Calculated properties

compound, space group, system, theory, remark, result
wurtzite AlN, P63mc, "Pt on Al's site, charge -2, spin 1/2, about C1 symmetry, nucleus: N with 4 Al at 1.88 to 1.91 Å, 3.21 Å from the atom with the most spin", DD-PBE0 on HSE06 geometries, "the sign means little, as η is near 1", ¹⁴N quadrupole coupling constant e²qQ/h 0.15 MHz
hexagonal BN, -, "N_B–Be_B pair, at the measured lattice, charge 0, spin 1/2, about Cs symmetry, nucleus: N with 3 B at 1.43 to 1.44 Å, 2.89 Å from the atom with the most spin", DD-PBE0 on HSE06 geometries, "the sign means little, as η is near 1", ¹⁴N quadrupole coupling constant e²qQ/h -0.19 MHz
wurtzite GaN, -, "Ru_Ga, charge +2, spin 1/2, about Cs symmetry, nucleus: N with 1 Ru at 1.93 Å and 3 Ga at 2.02 to 2.03 Å, 1.93 Å from the atom with the most spin", r²SCAN on HSE06 geometries, -, ¹⁴N quadrupole coupling constant e²qQ/h 1.55 MHz; atomic spin population (Voronoi partitioning) 0.062 electrons